DFT results

Task: estimate the DFT-r2SCAN result for the •Si≡Si3 defect near the SiO$_2$/Si(001) interface (0.8 Å on the silicon side of interface no. 2) (remark: one site in one model; shallow levels aren't counted).
Answer: stable charge state at the Si VBM 0.00 e and defect charge state with the Fermi level at the Si conduction band edge -1 e

Q: What does harmonic transition-state theory on r2SCAN+rVV10//rev-vdW-DF2 give for the reaction MoCp(NH)* → Mo(NH)* + (Cp)* on Mo/N-terminated β-Mo2N(001) (remark: the same calculation in rev-vdW-DF2 missed its lab check on barriers; the saddle has no imaginary mode on a rigid slab; close to its periodic image, so may depend on the cell's size; a much lower path may exist; DFT didn't follow the whole path)?
A: The log₁₀ of the forward rate constant k$_f$ (s⁻¹) at 200 °C is -6.5, the log₁₀ of the forward rate constant k$_f$ (s⁻¹) at 300 °C is -3.2 and the log₁₀ of the forward rate constant k$_f$ (s⁻¹) at 400 °C is -0.9.

Q: What does transition-state theory on r2SCAN+rVV10 give for the etch step (*Si)SiF3 + HF(g) → *SiH + SiF4(g) (HF breaking the last Si-Si back bond) on Si(111), with one H on each top Si atom (1.15 nm² cell) (remark: this method missed its lab check on barriers)?
A: The log10 of the rate per vacant site in s⁻¹ for barrier crossing from the gas phase, 1 Torr and 25 °C is -16.1, the log10 of the rate per vacant site in s⁻¹ for barrier crossing from the gas phase, 1 Torr and 250 °C is -8.1, the log10 of the rate per vacant site in s⁻¹ for barrier crossing from the gas phase, 1 Torr and 600 °C is -3.8, the log10 k$_{ads}$→TS (s⁻¹) at 25 °C, adsorbed state as reactant is -10.2 and the log10 k$_{ads}$→TS (s⁻¹) at 250 °C, adsorbed state as reactant is -1.0.

Q: What does r2SCAN+rVV10 on rescaled rev-vdW-DF2 geometries give for the Si_Ta antisite 1.2 Å below the Si-terminated TaSi$_2$(10$\bar{1}$2) surface (Si shifts off the site during geometry optimization) (remark: the same calculation in rev-vdW-DF2 missed its lab check on pure metals)?
A: The Si-for-Ta substitution energy vs. solid silicon and tantalum is 2.58 eV and the E$_{segr}$ from a like site at 4.2 Å depth to this site (negative if exothermic) is -1.80 eV.

Q: What does DFT-r2SCAN give for solute P at a Σ = 3 (110) twist boundary in BCC Mo (most open Mo substitutional site, solute coverage 1/0.84 nm⁻²) (remark: this method missed its lab check)?
A: The ΔE$_{seg}$ (bulk Mo substitutional reference, negative = exothermic segregation) is -0.03 eV.

Task: estimate the DFT-PBEsol result for wurtzite Al$_{0.75}$Sc$_{0.25}$N containing 16.7 at.% gadolinium relative to total cations (zero pressure, one Al$_{28}$Sc$_{12}$Gd$_8$N$_{48}$ SQS).
Answer: static dielectric tensor component ε$_{11}$ = ε$_{22}$ at constant strain (3 ∥ c) 11.11 and static k value along c at fixed strain 15.28

Task: estimate the DD-r2SCAN result for an interstitial Rh atom in corundum (Al$_2$O$_3$) (N↑ − N↓ equivalent to 1 μB at q = +2 and 2 μB at q = +1) (remark: such values missed their lab check).
Answer: Franck–Condon energy E$_{FC}$ in final charge state +2, from the ground-state geometry of initial charge state +1 1.65 eV, Huang–Rhys factor S for relaxation in charge state +2 from the geometry of charge state +1 21, effective vibrational quantum ħΩ at charge +2 along the generalized coordinate Q between charge states +2 and +1 72 meV, Franck–Condon energy E$_{FC}$ in final charge state +1, from the ground-state geometry of initial charge state +2 1.78 eV, Huang–Rhys factor S for relaxation in charge state +1 from the geometry of charge state +2 23 and effective vibrational quantum ħΩ at charge +1 along the generalized coordinate Q between charge states +2 and +1 70 meV

Q: What does transition-state theory on optB88-vdW//r2SCAN+rVV10 give for the reaction WCl5 → WCl4* + Cl* at a full inhibitor layer of aniline (bound by aniline → C6H6N* + ½ H2; 2.0 per nm²), less one molecule per cell, on W (110), bare (at a gas pressure of 10 Pa, in a 1.48 nm² simulation cell) (remark: not checked against measurements; the product can fall back, so it assumes a further step that takes 1 s; with estimated vibrations)?
A: The log10 of the net rate per site in s⁻¹ at 250 °C, for this reaction in the absence of competing ones is 0.4, the log10 of the net rate per site in s⁻¹ at 400 °C, for this reaction in the absence of competing ones is 0.3 and the log10 of the net rate per site in s⁻¹ at 550 °C, for this reaction in the absence of competing ones is 0.3.

Q: What does optB88-vdW//r2SCAN+rVV10 give for an inhibitor layer of acetic acid (bound by AcOH → C2H3O2* + ½ H2) on Co (0001), bare (cell footprint 1.47 nm²) (remark: r2SCAN+rVV10 missed its lab check on layers' densities and losses)?
A: The saturation coverage θ$_{sat}$ (filled until no sites remain or further molecules gain over 0.9 eV less than the first) is 7.5 molecules per nm².

Q: What does transition-state theory on r2SCAN+rVV10 give for an isolated Mo adatom on Ta(110) whose top layer contains Pb at a fraction of 1/4 (remark: not checked against measurements; the adatom is metastable, as it's lower once it enters or rearranges the surface; the added element's arrangement is assumed; the prefactor is assumed, and may be tenfold off)?
A: The surface exchange rate per path for the adatom at 25 °C is 18 s⁻¹, the surface exchange rate per path for the adatom at 100 °C is 3300 s⁻¹, the surface exchange rate per path for the adatom at 250 °C is 1.3e+06 s⁻¹ and the surface exchange rate per path for the adatom at 400 °C is 3.5e+07 s⁻¹.

Q: What does ωB97M-V//ωB97X-D3(BJ) give for gaseous THF (name: tetrahydrofuran)?
A: The VIE is 9.46 eV and the adiabatic ionization energy (AIE) is 9.22 eV.

Task: estimate the DD-PBE0 result for amorphous In$_2$O$_3$ with one O atom replaced by N (remark: a learned potential made the glass; not checked against measurements, and a related check on crystals missed; a single hole may be bound too weakly).
Answer: standard deviation over sites of the effective correlation energy U 0.68 eV

Task: estimate the r2SCAN ΔSCF result for an O atom (neighbours In at 2.08 Å (which has 6 O), In at 2.17 Å (5 O), In at 2.18 Å (4 O); 2.82 Å from the defect) at an O vacancy (charge 0; the missing O was bonded to 3 In; nearest metals In at 1.9 Å, In at 1.9 Å, In at 2.0 Å, Ga at 3.5 Å and In at 3.8 Å) in non-crystalline In–Ga–Zn oxide with [In]:[Ga]:[Zn] = 3:1:1 (remark: not checked against measurements; a learned potential made the glass).
Answer: ΔE$_B$(O 1s) with respect to the pristine-film O average -0.55 eV

Task: estimate the rev-vdW-DF2 result for atomic Cl on the Al-terminated θ-CuAl2(001) surface (1.4 Cl atoms/nm², most stable site).
Answer: imaginary vibrational frequency of Cl in the fixed host (lowest of three modes) 49 cm⁻¹, frequency ν of the second stiffest of the three localized Cl modes with the host held fixed 59 cm-1 and highest of the three vibrational frequencies of Cl (host atoms fixed) 281 cm-1

Task: estimate the r2SCAN ΔSCF result for an O atom (neighbours Ga at 1.84 Å (which has 4 O), Ga at 1.85 Å (5 O), Ga at 1.95 Å (5 O)) in amorphous In-Ga-O with In:Ga = 1:5 (quenched, defect-free, sample ID 2) (remark: not checked against measurements; a learned potential made the glass).
Answer: ΔE$_B$(O 1s) with respect to the pristine-film O average 0.41 eV

Task: estimate the ωB97X-D3(BJ) result for gaseous Hf(OMe)4(PH3) (name: tetramethoxo(phosphine)hafnium).
Answer: Hirshfeld charge on Hf 0.76 e, lowest Hirshfeld charge on a single methoxo ligand -0.24 e, maximum methoxo ligand charge (Hirshfeld) -0.22 e and Hirshfeld charge on PH3 0.18 e